First-principles data

Compound; Space group; System; experiment; Functional; Remark; Computed band gap [eV]
LuMoO4Br; P-1; -; -; DD-RSH-CAM+SOC; -; 4.27
4H-SiC; P63mc; +4.5% shear strain between [0001] and [1-100]; unstrained SiC (4H, P63mc): band gap = 3.2 eV (300 K); HSE; -; 2.88
Te4As3PI4; P3m1; uniaxial [1-100] strain of +2.4%, laterally clamped; -; r2SCAN+D3(BJ); -; 1.02
Ga8TeSe7; P3m1; uniaxial strain ∥ [11-20]: -0.75%; -; PBEsol+D3; -; 0.58
Au3SbSeTe3; R3m; -; -; optB88-vdW; -; 0.00
NaInSnF6; P312; biaxial ε_∥ = -0.5%, (0001) plane; -; HSE; -; 4.43
cubic double perovskite Ba2LuBiO6; -; -; -; HSE; -; 3.43
CdHgZn2Se4; P3m1; shear strain of +6.75% between the [11-20] and [1-100] directions; -; GGA-PBEsol; doubtful: the gap is so narrow that the bands may be crossed or inverted; 0.02
LaRhSn3; I4mm; -; -; GGA-PBEsol; -; 0.00
Sn3SiCGe3; Amm2; -; -; HSE; -; 0.00
KGaO2; P63/mmc; -; -; LDA (VWN); -; 3.26
NiPdZn2As2; P-4m2; uniaxial [100] strain of +1.5%, laterally clamped; -; HSE; -; 0.00
Co2Al3; P-3m1; -; -; DFT-LDA; -; 0.00
SnCd3SSe3; R3m; -; -; GGA-PBEsol; -; 0.00
Ca4BiTe2Br; I4/mmm; -; -; GW (G0W0 from HSE06); -; 2.38
MgPd5Se; P4/mmm; -; -; HSE; -; 0.00
MgLaAgIn; F-43m; -; -; HSE; -; 0.00
Cr2O; P-3m1; -; -; HISS; "not the ground state; doubtful"; 0.00
Cs2AlGaF8; I4/mmm; -; -; optB88-vdW; -; 5.78
HfTaW4C4; P2/m; -; -; HSE; -; 0.00
theta-Al2O3; -; uniaxial strain ∥ [100]: +2.4%; unstrained Al2O3 (θ, C2/m): band gap = 7.4 eV; HSE; -; 6.51
Cu2CdTiS4; I-42m; -; -; r2SCAN50; -; 4.56
K2Ag2SeTe; P-6m2; -; -; AM05; doubtful: the gap is so narrow that the bands may be crossed or inverted; 0.06
CaZnLaAg; P4mm; -; -; HSE; -; 0.00